Simulation summary

GW (G0W0 from LDA) run on wurtzite AlSb (P63mc), -0.75% biaxial strain in the (0001) plane finished: theoretical band gap = 1.49 eV [measured: unstrained AlSb (phase not stated): band gap = 1.65 eV (77 K, indirect)]
LAK run on NiCrAs (#189), ε_biax = -3.6% in the (0001) plane finished: theoretical band gap = 0.00 eV
hybrid DFT (HSE06) run on Cs2CdPbBr6 (Fm-3m), -1% biaxial strain in the (001) plane finished: theoretical band gap = 2.59 eV
rev-vdW-DF2 run on WMo3Se8 (Pmm2) finished: theoretical band gap = 0.83 eV
hybrid DFT (HSE06) run on elpasolite-type InAgCs2F6 finished: theoretical band gap = 4.11 eV
HSE06@PBE run on RbP2BiSe6 (#4) finished: theoretical band gap = 2.73 eV
DFT-PBEsol run on CdCsI2Br (#47), under uniaxial strain of +1.2% in the [010] direction finished: theoretical band gap = 1.30 eV
DFT-PBEsol run on Hf2CaBaO6 (#6) finished: theoretical band gap = 3.42 eV
DFT-PBE run on GaTlSSe, isolated sheet finished: theoretical band gap = 1.11 eV
PBE0@PBE run on h-MgO (P63/mmc), at 4 GPa finished: theoretical band gap = 5.87 eV [measured: MgO (Fm-3m) at ambient pressure: band gap = 7.8 eV (direct)]
DFT-PBE run on B11 CuTi, ε_biax = +2.25% in the (001) plane finished: theoretical band gap = 0.00 eV
DFT (LDA) run on FeI2 (P-3m1), -4.5% biaxial strain in the (0001) plane, other dimensions held finished: theoretical band gap = 0.00 eV
PBE+D3(BJ) run on Sn2S3Se (#26) finished: theoretical band gap = 0.72 eV
DFT (r2SCAN) run on InLiOTe (#25), ε_biax = -0.8% in the (001) plane finished: theoretical band gap = 0.00 eV
hybrid DFT (HSE06) run on PtZrTiS6, sheet, +0.75% biaxial strain in its plane finished: theoretical band gap = 1.79 eV
PBE+D3(BJ) run on HfZr3Se8 (#25) finished: theoretical band gap = 0.67 eV